partially I-substituted Si(111):H (one H per top Si atom, 5.2 H nm⁻² exchanged for I), 1.15 nm² surface cell | r²SCAN+rVV10 | mean net atomic charge (Bader) before modification, surface Si that gains 1 added I neighbours: 0.67 e | mean Bader charge of surface Si bonded to 1 added I, after modification: 0.40 e | dbb(Si–Si), mean over intact back bonds, before modification, surface Si bonded to 1 added I: 2.346 Å | mean bond distance from surface Si carrying 1 added I to its back-bonded Si neighbours, intact bonds, after modification: 2.348 Å
a-SiO₂ with an OH site density of 4.1 sites/nm², reaction Mo(CO)6 → Mo(CO)5* + CO at a full inhibitor layer of methanesulfonic acid (bound by MeSO3H + OH* → CH3SO3* + H2O; 3.4 per nm²), less one molecule per cell,, surface cell area 1.45 nm², p = 10 Pa | transition-state theory on ωB97M-V//r²SCAN+rVV10 (remark: not checked against measurements; one patch of a glass that a learned potential made; the slab has a lower form; with estimated vibrations) | Arrhenius activation energy for reaction from the adsorbed state (250 °C): 1.31 eV | lg(k/s⁻¹) for the reaction starting from the adsorbed state, 250 °C: 0.5 | log10 of the rate constant of the reverse reaction in s⁻¹ at 250 °C: 11.3 | Arrhenius activation energy for product desorption into the gas phase at 250 °C: 0.17 eV | common logarithm of k_des in s⁻¹ for the volatile product at 250 °C: 11.9 | log10 of the fraction of impinging molecules that react at 250 °C: -8.4
InGaZnO₄ in a low-density amorphous state at 4.75 g/cm³, O atom (bonded to 1 In, 1 Ga and 1 Zn; 3.39 Å from the defect) at interstitial H (charge -1; as a hydroxyl; nearest metals Ga at 2.4 Å, Zn at 2.7 Å, In at 2.7 Å, In at 2.9 Å and Ga at 2.9 Å) | r2SCAN (remark: not checked against measurements; a learned potential made the glass; it may ionize in a larger cell; metals trap two of the electrons, and in HSE06 such forms are almost never as stable as charge +1; without the cell's charged background, about 0.2 eV higher per unit of positive charge; with the core hole its sign may differ) | initial-state O 1s core-level binding energy shift relative to the O average in the defect-free film: 0.06 eV | initial-state ΔBE(O 1s) vs. the same atom without the defect: -0.12 eV
AlF₃/α-AlF₃(011̄2) with one AlF₃ unit added, ligand transfer F* + Si(CH3)4 → CH3* + SiF(CH3)3, which hands CH3 to the added Al atom (originally bonded to 5 F), 1.92 nm² surface cell | ωB97M-V//r²SCAN+rVV10 (remark: not checked against measurements; the product has a lower form) | reaction energy from the separated reactants to the separated products: 0.54 eV | E_des(product): 1.61 eV